## Al-site Ni in the asymmetrical (1 -4 1)/(-11 -4 5) GB (Σ27, 35.4°) of NiAl with the CsCl structure, 7.66 antisites per square nanometer, most stable of the structures examined
RPBE results
remark: not checked against measurements; may depend on the cell's size
avg. segregation energy per anti-site atom (ref. substitutional site in bulk NiAl, negative = attractive): -0.34 eV